With HSE06 ΔSCF on r2SCAN+rVV10 geometries, we obtain for a surface Ga atom (bonded to 5 O; 1.7 Å below the adsorbate-free surface's top heavy atom) beside reacted SiCl4 (split into Cl2Si (on O) and 2 × Cl (on Ga)) on bare (010) β-Ga<sub>2</sub>O<sub>3</sub> (θ = 0.73 nm⁻²) (remark: its lab check passed, but had no case like this; the surface is metastable, as it has a lower form; other products may be lower) an E<sub>B</sub>(Ga 2p3/2) − E<sub>B</sub>(substrate Ga 2p3/2) of 0.89 eV.